Calculated properties

According to SCAN+rVV10, ordered Mo0.75W0.25Se3 (space group Cm, #8) (remark: doubtful: the gap is so narrow that the bands may be inverted) has a hole effective mass mh* harmonically averaged over directions of 0.428 mₑ.
At the r²SCAN+D3(BJ)-ATM level, AlSiGe2C3N (space group Pm, #6) shows a hole effective mass mh* harmonically averaged over directions of 0.550 mₑ.
At the DFT (PBEsol) level, NaBiAg2Cl6 (space group R3, #146) (at 6 GPa) (remark: doubtful) shows a hole effective mass mh* harmonically averaged over directions of 3.500 mₑ.
According to DFT (PBEsol), ordered NaMgAs0.5P0.5 (space group P-4m2, #115) has a hole effective mass mh* harmonically averaged over directions of 0.283 mₑ.
According to DFT (r2SCAN), InAl4BN6 (space group Cm, #8) (remark: doubtful) has a hole effective mass mh* harmonically averaged over directions of 0.752 mₑ.
At the DFT (PBEsol) level, Cd3Zn4SSe6 (space group Cm, #8) (+0.75% uniaxial strain along [010]) shows a hole effective mass mh* harmonically averaged over directions of 0.206 mₑ, a strain energy per atom of 0.212 meV per atom and a tension-positive uniaxial stress of 0.457 GPa.
At the DFT (PBEsol) level, Sn3Cd3SSe5 (space group P3m1, #156) (on the lattice of Pb3Cd3SSe5) shows a hole effective mass mh* harmonically averaged over directions of 0.826 mₑ.
According to DFT (r2SCAN), ordered Ca2Sn0.5Ge0.5S3 (space group C2/m, #12) has a hole effective mass mh* harmonically averaged over directions of 0.356 mₑ.
At the DFT (LDA) level, C11H15CuCl2N2O2 (space group P1, #1) (at 4 GPa) (remark: doubtful) shows a hole effective mass mh* harmonically averaged over directions of 3.340 mₑ.
At the HSE06+D3 level, C52H46S4 (space group P-1, #2) (remark: doubtful) shows a hole effective mass mh* harmonically averaged over directions of 9.175 mₑ.
At the PBEsol+U level, LaCuOS (space group P4/nmm) (on the lattice of LaCuOSe) shows a hole effective mass mh* harmonically averaged over directions of 0.723 mₑ.
At the DFT (PBEsol) level, In2Si2O7 (space group C2/m) (-1.6% uniaxial strain along [001]) (remark: doubtful) shows a hole effective mass mh* harmonically averaged over directions of 1.956 mₑ.
According to DFT (r2SCAN), Na3CrO8 (space group I-42m, #121) has a hole effective mass mh* harmonically averaged over directions of 3.153 mₑ and a largest atomic spin magnetic moment of 1.293 μB.
According to DFT (r2SCAN), Zn4TeSSe2 (space group Cm) has a hole effective mass mh* harmonically averaged over directions of 0.334 mₑ and a total energy with respect to the Pm configuration with 62% unlike-atom pairs of -7.403 meV per atom.
At the MVS level, Na2CaSiSe4 (space group I-42m, #121) shows a hole effective mass mh* harmonically averaged over directions of 0.930 mₑ.
According to r²SCAN+D3(BJ), 1T-Lu2CCl2 has a hole effective mass mh* harmonically averaged over directions of 1.016 mₑ, a Voigt–Reuss–Hill shear modulus of 25.01 GPa, a Young's modulus E in the Hill approximation of 63.63 GPa, a stiffness matrix element C11 of 157.8 GPa and a stiffness matrix element C12 of 34.02 GPa.
According to optB88-vdW, BeK2F4 (space group I-42m, #121) has a hole effective mass mh* harmonically averaged over directions of 6.955 mₑ.
According to rVV10, C4S6 (space group P21/c, #14) (remark: doubtful) has a hole effective mass mh* harmonically averaged over directions of 2.405 mₑ.
According to DFT (PBEsol), PbCd4S3Se2 (space group R3m) has a hole effective mass mh* harmonically averaged over directions of 0.372 mₑ.
According to rev-vdW-DF2, GeH3Cl (chlorogermane) (space group Cmc21, #36) (at 1 GPa) (remark: doubtful) has a hole effective mass mh* harmonically averaged over directions of 1.194 mₑ.
At the PBEsol+D3(BJ) level, C17H15NO4 (space group P1) (remark: doubtful) shows a hole effective mass mh* harmonically averaged over directions of 5.958 mₑ.
According to DFT (PBEsol), SiGeO4 (space group I-4) (+1.8% shear strain between [100] and [001]) (remark: doubtful: two programs disagree under PBEsol) has a hole effective mass mh* harmonically averaged over directions of 4.621 mₑ.
At the DFT (PBEsol) level, CuMn2NbO6 (space group R3) (remark: doubtful: two programs disagree under PBEsol) shows a hole effective mass mh* harmonically averaged over directions of 1.984 mₑ.
At the DFT (PBEsol) level, AgGaS2 (space group R3m) (on the lattice of AgAlS2) shows a hole effective mass mh* harmonically averaged over directions of 0.572 mₑ and a median optical transition energy of 4.557 eV.